Simulation summary

Cr5O12 (No. 60) by r²SCAN+U shifted to the HSE06 gap -> refractive index at 589 nm (along a) 2.47, refractive index at 589 nm (along b) 2.55, refractive index at 589 nm (along c) 2.50
K2RuONBr5 (No. 62) by r²SCAN+rVV10 shifted to the HSE06 gap -> refractive index at 589 nm (along a) 2.09, refractive index at 589 nm (along b) 2.00, refractive index at 589 nm (along c) 2.15
V2Te2O9 (No. 43) by r²SCAN shifted to the HSE06 gap -> refractive index at 589 nm (along a) 2.30, refractive index at 589 nm (along b) 2.37, refractive index at 589 nm (along c) 2.33
La2MgHfO6 (No. 148) by r²SCAN shifted to the HSE06 gap -> refractive index at 589 nm (across c) 2.07, refractive index at 589 nm (along c) 1.99
RbGaP4O12 (No. 12) by r²SCAN shifted to the HSE06 gap -> refractive index at 589 nm (at 38° from a) 1.53, refractive index at 589 nm (along b) 1.54, refractive index at 589 nm (at 26° from c) 1.55
Tl5IBr4 (No. 139) by r²SCAN+rVV10 shifted to the HSE06 gap -> refractive index at 589 nm (across c) 2.41, refractive index at 589 nm (along c) 2.40 [lab value: Tl5IBr4 (phase not stated): refractive index 2.468 (at 589 nm)]
UNF (P4/nmm) by r²SCAN shifted to the HSE06 gap -> refractive index at 589 nm (across c) 3.01, refractive index at 589 nm (along c) 2.69
InSb2S4I (C2/m) by r²SCAN+rVV10 shifted to the HSE06 gap -> refractive index at 589 nm (at 22° from c) 3.56, refractive index at 589 nm (along b) 3.86, refractive index at 589 nm (at 47° from a) 3.95
TaMoS4 (No. 8) by r²SCAN+rVV10 shifted to the HSE06 gap -> refractive index at 589 nm (perpendicular to the bc plane) 2.58, refractive index at 589 nm (along c) 3.00, refractive index at 589 nm (along b) 3.31
Ba2SrThSe7 (No. 44) by r²SCAN+rVV10 shifted to the HSE06 gap -> refractive index at 589 nm (along a) 2.75, refractive index at 589 nm (along b) 2.65, refractive index at 589 nm (along c) 2.64
PbBAsO5 (No. 144) by r²SCAN shifted to the HSE06 gap with spin–orbit coupling -> refractive index at 589 nm (across c) 1.95, refractive index at 589 nm (along c) 1.99
SrYCuS3 (Pnma) by r²SCAN shifted to the HSE06 gap -> refractive index at 589 nm (along a) 2.57, refractive index at 589 nm (along b) 2.57, refractive index at 589 nm (along c) 2.49